First-principles data

- TiSn3O8 [Immm], Dy on Sn's site, site 2b at 0 0.5 0.5: r2SCAN with HSE06 band edges (remark: further charges may be stable) ZPL (e⁻ capture at q = 0) 3.22 eV, lattice relaxation energy for electron capture by the 0 charge state 1.10 eV, average vibrational quantum for electron capture by a centre of charge 0 54 meV, Huang–Rhys factor (lower bound) for electron capture in the 0 charge state 20.3, classical barrier for nonradiative electron capture in the 0 charge state 1.02 eV, E_em (radiative e⁻ capture, initial charge 0) 2.12 eV
- CaCuIn2 [Cmcm], (001) surface, ending in half a plane of In over In: DFT-r2SCAN work function Φ 4.32 eV
- Cr3S4-type Ti2FeS4 [No. 12], (100) surface plane, terminated by half a layer of Fe over S: DFT-r2SCAN surface energy σ 0.67 J/m^2
- Pb2SrO2Br2 [No. 12]: r2SCAN+rVV10 energy above the convex hull 21 meV per atom, cohesive energy per atom 4.17 eV per atom, density 6.51 g/cc, DFT+SOC formation energy -1.695 eV per atom
- NbBa3P3O [No. 62], (010) surface plane, terminated by Ba over P, from the bulk band edges: r2SCAN+rVV10 ionization potential 3.30 eV
- IrMgLi2 [No. 215], (110) surface plane, terminated by Li4Mg2Ir2 over Li: DFT-r2SCAN work function Φ 3.69 eV
- smithsonite (ZnCO3) [R-3c], Li on Zn's site: r2SCAN with HSE06 band edges (remark: further charges may be stable) no. of unpaired e⁻ (charge 0) 1, no. of unpaired e⁻ (charge -1) 0.00
- AlCo2ZrSc [No. 44], (001) surface plane, terminated by Sc over Co2Al: DFT-r2SCAN work function Φ 2.59 eV
- rhombohedral Sb2Te3 [No. 166], point defect Sb_Te, site 6c at 0 0 0.21: r2SCAN+rVV10 with HSE06 band edges (-/0) thermodynamic transition level above the valence band edge 0.00 eV, (-/0) thermodynamic transition level below the conduction band edge 0.43 eV
- IrSnSe3 [No. 11]: r2SCAN+rVV10 monolayer WF 5.35 eV, monolayer thickness t (top to bottom atomic plane) 6.23 Å, centre-to-centre layer separation in the crystal 9.03 Å, minimum interlayer atom–atom distance 3.72 Å
- Si5O25P6 [No. 148], point defect v_O, site 18f at 0.06 0.21 0.96: r2SCAN with HSE06 band edges (remark: further charges may be stable) no. of unpaired e⁻ (charge +2) 0.00, no. of unpaired e⁻ (charge 0) 0.00, no. of unpaired e⁻ (charge -1) 1, no. of unpaired e⁻ (charge -2) 0.00
- ZnMg4Se5 [No. 160], point defect v_Zn: r2SCAN+rVV10 with HSE06 band edges (remark: further charges may be stable) free-to-bound emission linewidth at 300 K (electron capture in charge state -1) 0.40 eV
- V2Ni2BaO8 [No. 148], (01-15) surface plane, terminated by O over 2 O: r2SCAN+U magnetic moment within the atomic spheres of the uppermost Ni atoms 1.60 μ_B
- α-SnO [No. 129], point defect H_i, in the growth that favours it most: r2SCAN+rVV10 with HSE06 band edges formation energy at the VBM for charge state +1 1.74 eV, formation energy at the VBM for charge state 0 2.00 eV, formation energy at the VBM for charge state -1 2.65 eV
- Ba3Si2B6O16 [No. 2], point defect Al_Si: r2SCAN with HSE06 band edges (remark: further charges may be stable) (-/0) thermodynamic transition level above the valence band edge 1.58 eV, (-/0) thermodynamic transition level below the conduction band edge 5.79 eV
- TiMg4N4 [No. 2], point defect v_Ti, in the growth that favours it most: r2SCAN with HSE06 band edges defect formation energy at mid-gap 5.50 eV